Computed values

| Crystal | Space group | Theory | Quadrupole coupling size (Ir) [MHz] | Highest NQR line (Ir) [MHz] |
|---|---|---|---|---|
| IrO₆PdSr | P3̄1c, No. 163 | r2SCAN meta-GGA | 197 | 98.4 |